Computed values

- GaN, complex of a Mn substitutional on Ga and a Cd substitutional on Ga (Mn_Ga–Cd_Ga), charge 0, spin 3/2, about Cs symmetry, nucleus: Ga with 4 N at 1.89 to 2.01 Å, 3.24 Å from the atom with the most spin, mean of 2 alike: PBEsol on HSE06 geometries nuclear quadrupole coupling constant (NQCC) of gallium-69 16.6 MHz, atomic spin population (Voronoi partitioning) 0.013 electrons
- gaseous Sn(OH)(Me-amd), name: (N,N'-dimethylacetamidinato)(hydroxo)tin: binary-encounter-Bethe (BEB) theory on G0W0 levels//ωB97X-D3(BJ) (remark: not checked against measurements) k_iz (Maxwellian, T_e = 2 eV) 9.1e-16 m³/s, k_iz (Maxwellian, T_e = 3 eV) 5.9e-15 m³/s, k_iz (Maxwellian, T_e = 5 eV) 3.3e-14 m³/s, k_iz (Maxwellian, T_e = 10 eV) 1.6e-13 m³/s
- a-In–Ga–Zn–O with cation ratio In:Ga:Zn = 2:1:2, O atom (bonded to 3 In and 1 Zn at 2.07 to 2.22 Å), defect-free, quenched sample 7: r2SCAN (remark: such values missed their lab check; a learned potential made the glass) NQCC C_Q for ¹⁷O -1.87 MHz, EFG asymmetry parameter η 0.48
- amorphous SiOCN with 11 at.% H (Si₄₀O₄₀N₁₈C₁₀H₁₄ model), reaction Si-C + HBr → Si-Br + H-C of one molecule with one Si-C bond, at one 2.03 Å bond picked for a low transition state, with the attacked Si bonded to 1 O, 1 N and 2 C, and the leaving C to 4 Si at angles of 99°, 115° and 116° to the bond: r²SCAN on r²SCAN+rVV10 geometries (remark: not checked against measurements; the glass is a bond-switching model) energy of the unreacted molecule adjacent to the bond vs. the isolated molecule and guest-free glass -0.23 eV
- rhombohedral LaAlO₃, Er substitutional on La (Er_La), with chemical potentials relative to the elements of 0 eV for Er and 0 eV for La: r²SCAN with HSE06 band edges (remark: the guest's 4f shell is frozen; not checked against measurements) formation energy (charge 0, Fermi level at VBM) 0.50 eV, defect formation energy E^f for a mid-gap Fermi level 0.50 eV
- cubic Mo₃Si [Pm-3n, cubic], Zn impurity, rich limits set by the pure elements or spontaneous vacancies, ignoring other compounds: optB86b-vdW on r²SCAN geometries (remark: not checked against measurements) Q_int (equilibrium, Mo-rich, from the most stable site) 7.01 eV, Q_int (equilibrium, Si-rich, from the most stable site) 5.79 eV
- β-Si3N4(0001) with 6.0 NH2 and 6.0 NH per nm², etch step (*N)2(*NH)Si(CH3) + HF(g) + H2O(g) → (*N)2SiF(CH3)···*NH2 + H2O(g) (HF adding across the Si-N back bond (to *NH), with H2O as the proton's relay), 1.50 nm² cell: HSE06-D3(BJ)//r²SCAN+rVV10 (remark: r2SCAN+rVV10 missed its lab check on barriers) TS energy relative to isolated reactants 0.13 eV, activation barrier in the backward direction from an intermediate 0.34 eV
- α-cristobalite SiO₂(101) surface with 4.9 single silanol groups/nm², reaction O-SiH2(OH)* + H2O → O-SiH(OH)2* + H2 (co-reactant's ligand exchange; following O-H* + SiH2(NEt2)2 → O-SiH2(NEt2)* + HNEt2 and then O-SiH2(NEt2)* + H2O → O-SiH2(OH)* + HNEt2; the grafted Si is bonded to one O of the surface), 1.63 nm² cell: r²SCAN+rVV10 saddle-point distance R(Si···O) of the bond formed in the reaction 1.75 Å, saddle-point distance R(H···O) of the bond formed in the reaction 1.42 Å, H···H distance at the TS (bond formation) 1.02 Å, transition-state O-H bond length, shorter of the two bonds broken 1.07 Å, interatomic O-H distance at the TS for the longer of two bonds that break 1.20 Å, saddle-point distance R(Si···H) of the bond broken in the reaction 1.79 Å